formula; system; theory; remark; mixing energy relative to isostructural BiSbSeTe2 and BiSbSTe2 sheets [meV atom⁻¹]
Bi2Sb2SeSTe4; two-dimensional crystal; HSEsol; doubtful: it includes the strain energy of another functional's geometry; 2.199